DFT results

Q: What does r2SCAN give for CuCo2S4 (Fd-3m)?
A: The ΔH<sub>f</sub> is -0.53 eV/atom.

Task: estimate the r2SCAN result for Bi<sub>Ge</sub> (next to 1 S and 2 Se) in ordered Sn<sub>0.25</sub>Ge<sub>0.75</sub>S<sub>0.25</sub>Se<sub>0.75</sub> (Pm) (site fraction 1/12) (remark: doubtful: it includes the strain energy of another functional's geometry).
Answer: ΔE<sub>sub</sub> 0.64 eV

Task: estimate the PBEsol result for a (111) slab of CoCu<sub>2</sub> intermetallic (Fm-3m) (film thickness 12.8 Å) (remark: doubtful: it includes the strain energy of another functional's geometry).
Answer: surface energy σ -1.71 J m⁻²

Task: estimate the EAM (force field) result for Ti<sub>3</sub>Fe<sub>5</sub> intermetallic (Im-3m).
Answer: bulk modulus B 153 GPa

Task: estimate the r2SCAN result for the (10-10) surface of NbTiN2 (P-3m1) (7.6 Å film) (remark: doubtful: it includes the strain energy of another functional's geometry).
Answer: surface energy σ 1.99 J m⁻²

Task: estimate the PBEsol result for C substituting for N (site 4 of 4) in AlGa3N4 (P3m1) (1 in 16).
Answer: ΔE<sub>sub</sub> 3.56 eV

Task: estimate the LDA result for the (11-20) surface of K2ClI (R-3m) (6.8 Å film).
Answer: CBM depth below vacuum 1.99 eV

Q: What does PET-MAD-S 1.6+D3(BJ) (machine-learned potential) give for Sb substituting for Te (site 1 of 6) in CdHgZnTe3 (P1) (1 in 18)?
A: The ΔE<sub>sub</sub> is 1.22 eV.